Simulation summary

At the HSE06@PBE level, the (110) facet of zinc-blende Si$_{0.5}$Ge$_{0.5}$ (4.0 Å film, hydrogen-capped) shows an electron affinity of 2.58 eV.
Experimentally, BN (cubic, F-43m) has an electron affinity of -0.3 eV. According to PBE, the (10$\bar{1}$0) facet of w-boron nitride in P6$_{3}$mc (4.4 Å film) has an electron affinity of 1.19 eV.
According to rVV10, a nanosheet of GaAsP$_{2}$Se$_{6}$ in R3 (1 layer) has an electron affinity of 4.44 eV.
According to PBEsol, the (11$\bar{2}$0) facet of CGeSi$_{6}$ in P3m1 (9.2 Å film) has an electron affinity of 4.46 eV.
At the HSE06@PBE level, a thin (11$\bar{2}$0)-oriented layer of InGaPAs (about 8 Å thick (on the ordered crystal's own axes), with N for the outermost As) shows an electron affinity of 3.97 eV.
In experiments on LiNbO3 (R3c), the electron affinity is 1.5 eV. At the PBE level, the (11-20) surface of ferroelectric LiNbO3 in R3c (7.8 Å film) shows an electron affinity of 4.12 eV.
At the PBE level, the (11$\bar{2}$0) facet of SnSi$_{2}$Ge$_{3}$ in P3m1 (4.1 Å film, hydrogen-capped) shows an electron affinity of 3.13 eV.
According to r2SCAN, the (001) facet of strontium palladium oxide (Sr$_{2}$PdO$_{3}$) in Immm (6.4 Å film) has an electron affinity of 2.38 eV.
At the HSE06@PBE level, a nanosheet of ZnGeCl$_{6}$ shows an electron affinity of 4.91 eV.
According to PBEsol, the (11$\bar{2}$0) facet of ordered Mg$_{0.5}$Zn$_{0.5}$Se in P3m1 (10.2 Å film) has an electron affinity of 3.70 eV.
At the PBEsol level, the (100) facet of ordered Sc$_{0.75}$Al$_{0.25}$N in I4/mmm (4.4 Å film) shows an electron affinity of 2.70 eV.
At the HSE06@PBE level, a thin (10$\bar{1}$0)-oriented layer of zinc telluride (ZnTe) (about 7 Å thick, with S for the outermost Te) shows an electron affinity of 3.65 eV.
According to PBEsol, the (11-20) surface of HgMg3S2Se2 in P3m1 (10.4 Å film) has an electron affinity of 4.14 eV.
At the r2SCAN+D3(BJ) level, a nanosheet of ordered Sb$_{2}$Se$_{0.5}$Te$_{2.5}$ in P2/m (1 layer) shows an electron affinity of 4.26 eV.
At the LDA level, a nanosheet of WSeTe in P6$_{3}$mc (3 layers) (remark: doubtful) shows an electron affinity of 5.14 eV.
According to r2SCAN+rVV10, the (11-20) surface of InAlP2 in R3m (8.0 Å film) has an electron affinity of 4.04 eV.